DFT-PBEsol run on PbZnTe2 (R-3m, #166) finished: mean density of states in a window of roughly ±0.2 eV centred on E_F = 0.207 states/eV per atom, ⟨v_F⟩ = 6.066 10⁵ m/s